r2SCAN on HSE06 geometries run on alpha-Al2O3, carbon–magnesium complex (CO–MgAl), charge -1, spin 1, about C1 symmetry, nucleus: O with 4 Al at 1.85 to 1.97 Å, 2.69 Å from the atom with the most spin finished: C_Q(¹⁷O) = 2.09 MHz, net spin within the atom's Voronoi cell = 0.044 electrons
r2SCAN on HSE06 geometries run on o-HfO2 in Pca21, yttrium–hydrogen complex (Y_Hf–H_i), charge -1, spin 1/2, about C1 symmetry, nucleus: O with 1 H at 1.53 Å, 2 Hf at 2.07 to 2.14 Å and 1 Y at 2.19 Å, 1.53 Å from the atom with the most spin (remark: this charge is never the stable one; the electron may be partly the host's own) finished: C_Q(¹⁷O) = -3.99 MHz, net spin within the atom's Voronoi cell = 0.265 electrons
PBEsol on HSE06 geometries run on baddeleyite (ZrO2), nickel-on-zirconium substitution (NiZr), charge +2, spin 1, about C1 symmetry, nucleus: O with 3 Zr at 2.03 to 2.21 Å, 2.79 Å from the atom with the most spin (remark: a lower, rearranged state exists; the sign means little, as η is near 1) finished: C_Q(¹⁷O) = -1.45 MHz